First-principles data

When SrMnAs (space group P4/nmm) is calculated with HSE06+D3(BJ) (remark: not the ground state; doubtful: it relaxed to a cell whose proportions differ from the given one's by over 8%), the elastic constant C13 is 22.71 GPa, the elastic constant C33 is 63.70 GPa, the elastic constant C44 is 35.42 GPa, the largest spin moment on one atom is 4.258 μB, the Poisson's ratio (Hill average) is 0.181 and the longitudinal speed of sound in a polycrystal is 4.328 km/s.